Computed values

At the HSE level, Ag substituting for Cu (AgCu) (site 2 of 3) in TiCuAl (Amm2, no. 38) (site fraction 1/12) (remark: doubtful: it includes the strain energy of another functional's geometry) shows a substitution energy E_sub of 0.70 eV.

According to r²SCAN+SOC, La substituting for Ba (LaBa) in Ba2Mg6In (C2/m, no. 12) (site fraction 1/8) (remark: doubtful: it includes the strain energy of another functional's geometry) has a substitution energy E_sub of 0.00 eV.

At the r²SCAN+SOC level, Au substituting for Pt (4-fold site) in Ca2Pt3PdAl4 (P-4m2) (1 in 12) (remark: doubtful: it includes the strain energy of another functional's geometry) shows a substitution energy E_sub of 0.99 eV.

According to rVV10, P substituting for S (PS) (site 5 of 5) in ordered Hf0.5Zr0.5S1.25Se0.75 (P3m1, no. 156) (site fraction 1/15) has a substitution energy E_sub of 2.69 eV.

At the r²SCAN level, Li substituting for Si (LiSi) (site 2 of 2) in kyanite (Al2SiO5) (site fraction 1/8) (remark: doubtful: the cell isn't fully relaxed) shows a substitution energy E_sub of 10.03 eV.

At the r²SCAN+rVV10 level, Bi substituting for Te (next to 3 Mn and 1 Pd) in MnPdTe2 (R3m) (1 in 14) shows a substitution energy E_sub of 1.08 eV.

According to WC, Te substituting for Se (TeSe) in CsHSe (R3m, no. 160) (site fraction 1/16) (remark: doubtful: it includes the strain energy of another functional's geometry) has a substitution energy E_sub of 0.64 eV.

At the LDA level, Fe substituting for Te (FeTe) in hexagonal gallium(II) telluride (P63/mmc, no. 194) (site fraction 1/16) (remark: doubtful: it includes the strain energy of another functional's geometry) shows a substitution energy E_sub of 4.27 eV.

At the GGA-PBEsol level, Ga substituting for Si (3-fold site) in LaPtSi2 (C2/c) (1 in 16) shows a substitution energy E_sub of 0.31 eV.

According to vdW-DF-C09, Ag substituting for Cd (AgCd) in tetragonal copper cadmium germanium selenide (site fraction 1/5) (remark: doubtful: it includes the strain energy of another functional's geometry) has a substitution energy E_sub of 1.00 eV.

At the PET-OMat-S+D3(BJ) (machine-learned potential) level, Cd substituting for In (CdIn) in cubic double perovskite Cs2KInCl6 (site fraction 1/4) shows a substitution energy E_sub of 1.77 eV.

At the HSE level, Zn substituting for Al (ZnAl) in Hf3Rh2CuGaAl2 (Cm, no. 8) (site fraction 1/6) (remark: doubtful: it includes the strain energy of another functional's geometry) shows a substitution energy E_sub of 0.58 eV.

According to HSE, Cd substituting for Al (next to 10 Al and 2 Si) in Al8Si (I4/mmm) (1 in 64) has a substitution energy E_sub of 0.71 eV.

At the AM05 level, I substituting for Cl (ICl) (site 3 of 4) in SrCl4 (P-1, no. 2) (site fraction 1/24) (remark: doubtful: it includes the strain energy of another functional's geometry) shows a substitution energy E_sub of -0.36 eV.

At the optB88-vdW level, Cl substituting for S (ClS) (site 2 of 3) in Ta2PdS6 (C2/m, no. 12) (site fraction 1/18) (remark: doubtful: it includes the strain energy of another functional's geometry) shows a substitution energy E_sub of 0.02 eV.

According to PET-OMAD-S (machine-learned potential), Mo substituting for Nb (MoNb) in NbIr2Rh (P4/mmm, no. 123) (site fraction 1/8) has a substitution energy E_sub of 1.30 eV.

According to vdW-DF2, Zn substituting for In (ZnIn) in La6In2C (Fm-3m, no. 225) (site fraction 1/8) (remark: doubtful: it includes the strain energy of another functional's geometry) has a substitution energy E_sub of 0.83 eV.

According to vdW-DF2, Sr substituting for Ba (SrBa) (12-fold site) in BaGe3 (I4/mmm, no. 139) (site fraction 1/8) (remark: doubtful: it includes the strain energy of another functional's geometry) has a substitution energy E_sub of 0.11 eV.

According to r²SCAN+rVV10, Ti substituting for Fe (TiFe) in LiFeW2O8 (C2/c, no. 15) (site fraction 1/4) (remark: not the ground state; doubtful: it includes the strain energy of another functional's geometry) has a substitution energy E_sub of -4.73 eV.

At the GGA-PBEsol level, Hf substituting for Ti (HfTi) in gadolinium titanate pyrochlore (site fraction 1/8) (remark: doubtful) shows a substitution energy E_sub of -0.94 eV.

At the PET-OMat-S (machine-learned potential) level, Nb substituting for Cu (NbCu) in chalcopyrite-type CuPN2 (site fraction 1/10) shows a substitution energy E_sub of 2.58 eV.

At the LDA level, Bi substituting for Pt (Bi_Pt) (site 1 of 2) in VPt3S8 (P-3m1, no. 164) (site fraction 1/9) (remark: doubtful: it includes the strain energy of another functional's geometry) shows a substitution energy E_sub of 1.61 eV.

According to HSE, Zn substituting for In (ZnIn) in Au5InGe (P4/mmm, no. 123) (site fraction 1/4) (remark: doubtful: it includes the strain energy of another functional's geometry) has a substitution energy E_sub of 0.08 eV.

According to optB88-vdW, Mo substituting for Ta (MoTa) in TaNi (P4/nmm, no. 129) (site fraction 1/16) (remark: doubtful: it includes the strain energy of another functional's geometry) has a substitution energy E_sub of 0.74 eV.

According to HSE, Ge substituting for Se (GeSe) in 2H beta-gallium(II) selenide (site fraction 1/16) (remark: doubtful: it includes the strain energy of another functional's geometry) has a substitution energy E_sub of 3.05 eV.

At the HSE level, Zn substituting for Ga (ZnGa) in In3Ga2AlAs6 (Pmm2, no. 25) (site fraction 1/4) (remark: doubtful) shows a substitution energy E_sub of 0.98 eV.

According to LDA, Zr substituting for vanadium (Zr_V) in Ta2V3Mo (R-3m, no. 166) (site fraction 1/12) (remark: doubtful: it includes the strain energy of another functional's geometry) has a substitution energy E_sub of 1.46 eV.

At the r²SCAN level, C substituting for P (CP) in K2NaInP2 (C2/c, no. 15) (site fraction 1/8) (remark: doubtful: it includes the strain energy of another functional's geometry) shows a substitution energy E_sub of 4.48 eV.

At the r²SCAN+D3(BJ)+SOC level, N substituting for Ge (NGe) in Ba4GeTeI2 (P2/m, no. 10) (site fraction 1/4) (remark: doubtful: it includes the strain energy of another functional's geometry) shows a substitution energy E_sub of 0.52 eV.

According to GGA-PBEsol, Au substituting for Al (AuAl) (next to 10 Al and 2 Mo) in MoAl5 (C2/c, no. 15) (site fraction 1/30) has a substitution energy E_sub of -0.47 eV.

At the AM05 level, Pb substituting for Ga (PbGa) (site 4 of 4) in ordered Ga0.5Al0.5As0.25Sb0.75 (Pm, no. 6) (site fraction 1/8) (remark: doubtful: it includes the strain energy of another functional's geometry) shows a substitution energy E_sub of 1.18 eV.

According to rev-vdW-DF2, Ge substituting for Al (GeAl) (next to 6 Al, 2 Nb, 2 Ti and 2 W) in TiNbWAl5 (P4/mmm, no. 123) (site fraction 1/20) (remark: doubtful: it includes the strain energy of another functional's geometry) has a substitution energy E_sub of 0.68 eV.